At the RPBE level, vacancy-trapped hydrogen in Co (Fm-3m, no. 225) (ferromagnetic state, vacancies in thermodynamic equilibrium, H2 pressure of 1 bar, provided no compound precipitates) (remark: not checked against measurements) shows a log₁₀ ceq (dissolved H atoms per host atom, T = 100 °C) of -25.8, a log₁₀ ceq (dissolved H atoms per host atom, T = 400 °C) of -15.4 and a log₁₀ ceq (dissolved H atoms per host atom, T = 800 °C) of -10.5.
According to r²SCAN, interstitial H in Mo (Im-3m) (under 1 bar of H2, if no compound forms) has a log₁₀ ceq (dissolved H atoms per host atom, T = 100 °C) of -11.8, a log₁₀ ceq (dissolved H atoms per host atom, T = 400 °C) of -7.8 and a log₁₀ ceq (dissolved H atoms per host atom, T = 800 °C) of -6.0.